{"compound": "Cr2SeS3", "space_group": "P3m1", "system": "at 300 K", "method": "r2SCAN+rVV10", "wavenumber below which modes carry 50% of the heat in a polycrystal with 100 nm grains [cm-1]": 107, "wavenumber below which modes carry 90% of the heat in a polycrystal with 100 nm grains [cm-1]": 187}
{"compound": "Cd1 In1 Sb1 Te1", "space_group": "R3m, rhombohedral", "method": "HSE06+SOC", "intrinsic conductivity per unit relaxation time (σ/τ) at T = 300 K [×10¹⁸ per Ω m s]": 1.5e-05, "intrinsic conductivity per unit relaxation time (σ/τ) at T = 600 K [×10¹⁸ per Ω m s]": 0.0097, "intrinsic conductivity per unit relaxation time (σ/τ) at T = 900 K [×10¹⁸ per Ω m s]": 0.11}
{"compound": "O4 Rh1 Sc1 Zn1", "space_group": "Imma, orthorhombic", "method": "r2SCAN+SOC", "remark": "The undoped crystal's own electrons and holes change the coefficient by 10 μV/K or more up to 10¹⁸ per cm³ at 900 K, and the second set's often at heavier doping and lower temperature too. Those values hang on the gap, and on giving electrons and holes the same relaxation time. r2SCAN usually makes a gap too narrow. HSE06 gives these bands a gap of 2.66 eV", "ni at 600 K [per cm³]": 1.3e+15, "ni at 900 K [per cm³]": 1.2e+17}
{"compound": "Cl4 K3 N1 O3 Zn1", "space_group": "Pnma, orthorhombic", "method": "r2SCAN", "√⟨u²⟩ per Cartesian component for K at 298 K [Å]": 0.177, "√⟨u²⟩ per Cartesian component for Zn at 298 K [Å]": 0.154, "√⟨u²⟩ per Cartesian component for N at 298 K [Å]": 0.149, "√⟨u²⟩ per Cartesian component for Cl at 298 K [Å]": 0.189, "√⟨u²⟩ per Cartesian component for O at 298 K [Å]": 0.180}
{"compound": "N1 Sb1 Sr4 Te1", "space_group": "Cmcm, orthorhombic", "method": "HSE06+SOC", "σaa/τ at zero doping and T = 600 K [×10¹⁸ per Ω m s]": 0.00010, "σaa/τ at zero doping and T = 900 K [×10¹⁸ per Ω m s]": 0.0067, "relaxation-time-normalized electrical conductivity of the undoped crystal parallel to the b axis at 600 K [×10¹⁸ per Ω m s]": 3.8e-05, "relaxation-time-normalized electrical conductivity of the undoped crystal parallel to the b axis at 900 K [×10¹⁸ per Ω m s]": 0.0024, "ratio of c-axis electrical conductivity to relaxation time at 600 K without doping [×10¹⁸ per Ω m s]": 0.00011, "ratio of c-axis electrical conductivity to relaxation time at 900 K without doping [×10¹⁸ per Ω m s]": 0.0070}
{"compound": "BaTm2NiO5", "space_group": "Immm", "method": "r2SCAN+U", "average frequency weighted by the Ba partial VDOS [cm-1]": 99, "average frequency weighted by the Tm partial VDOS [cm-1]": 142, "average frequency weighted by the Ni partial VDOS [cm-1]": 240, "average frequency weighted by the O partial VDOS [cm-1]": 386}
{"compound": "Cu2 Hg1 S2 Se2 Si1", "space_group": "C2, monoclinic", "system": "conduction-band electrons", "method": "HSE06+SOC", "max. power factor/τ (T = 300 K) [×10¹⁰ W/(m K² s)]": 3.6, "max. power factor/τ (T = 600 K) [×10¹⁰ W/(m K² s)]": 13, "max. power factor/τ (T = 900 K) [×10¹⁰ W/(m K² s)]": 25}
{"compound": "Gd1 O4 Ru1", "space_group": "C2/c, monoclinic", "system": "evaluated at temperature T = 300 K", "method": "r2SCAN", "cubic anharmonic force as a percentage of the harmonic force at classical thermal displacements": 16, "percentage share of four-phonon interactions in the scattering of heat-conducting phonons": 4, "coherences' conductivity κC as a percentage of total lattice thermal conductivity": 3}